Computed values

| Crystal | Symmetry | Method | Result |
|---|---|---|---|
| CaCuP2 | Fmm2 | r2SCAN | real relative permittivity (n² − k²) at 633 nm -0.28; absorptive part ε_2 of the complex permittivity for 633 nm light 6.1 |
| cubic cobalt diselenide | - | r2SCAN | CIELAB lightness 72; CIELAB a* -4; CIELAB b* 4; CIELAB chroma 6 |
| GaP3O9 | P21/c | HSE06 | theoretical band-gap energy 7.41 eV |
| Ga10Si2O19 | Cmc2_1, orthorhombic | r2SCAN | number of 2p electrons per oxygen atom in filled states 5.0; occupied O 2p band center relative to the valence band maximum -2.99 eV |
| RbTl2ReF8 | P2/m, monoclinic | r2SCAN | theoretical smallest direct band-gap energy E_g,dir 0.50 eV; theoretical band gap in the presence of spin-orbit coupling 0.54 eV |
| YMgAu4Ga2 | R-3m | r2SCAN | Bader partial charge averaged over Y sites 1.84 e; Bader partial charge averaged over Mg sites 1.64 e; Bader partial charge averaged over Au sites -1.08 e; Bader partial charge averaged over Ga sites 0.43 e |
| C8H12Cl6N4O2Re | P2_1/c, monoclinic | r2SCAN+rVV10 | nearest-neighbour O–H distance 0.97 angstrom; nearest-neighbour N–H distance 1.07 angstrom; nearest-neighbour C–H distance 1.08 angstrom; nearest-neighbour C–N distance 1.31 angstrom; nearest-neighbour H–Cl distance 2.26 angstrom; nearest-neighbour Re–Cl distance 2.35 angstrom |
| Ca2IrAuN | P4/mmm, tetragonal | r2SCAN | V_zz at the Ca nucleus -3.51 ×10²¹ V/m²; EFG asymmetry parameter η at the Ca site 0.56; Ca NQCC (absolute value) 3.47 MHz; highest NQR transition frequency for Ca 0.719 MHz; V_zz at the N nucleus -3.66 ×10²¹ V/m²; EFG asymmetry parameter η at the N site 0.00 |